Computed values

crystal  case  method  remark  energy to add one N relative to N₂ at 0 K, uncorrected [eV]
a shorted capacitor of wurtzite Al0.67Sc0.33N (0001) between Pt(111) electrodes  8 cation planes thick, ordered alloy with zigzag chains of the rarer cation, fcc Pt strained to fit the film, abrupt single-domain model, polarized from bottom to top, with one added N atom in the layer of cation plane 2 from the bottom, one per 55 Å², neutral cell  PBEsol with a finer k-mesh on r2SCAN+rVV10 geometries  not checked against measurements  2.46